O vacancy near the interface of monoclinic HfO$_2$ with its (001) face on amorphous SiO$_2$, within non-crystalline SiO$_2$, 0.6 Å from interface no. 1 by r²SCAN (remark: one site in one model; the same calculation in HSE06 missed its lab check) -> CTL (+2/0) relative to the m-HfO$_2$ VBM 3.35 eV